DFT results

formula & symmetry & case & functional & remark & result \\
\hline
AgTi & Pmma, orthorhombic & (010)-plane biaxial strain: +1.2% & PBEsol & doubtful & E_strain 2.998 meV/atom \\
AuLaNaP & F-43m, cubic & - & WC & - & electron band mass 0.15 m0 \\
MgCsSbBr6 & P312, trigonal & - & HSE06 & - & calculated lowest direct band-gap energy E_dir 3.878 eV \\
PbNiHf & F-43m, cubic & - & OFR2 & - & calculated bandgap 0.31 eV \\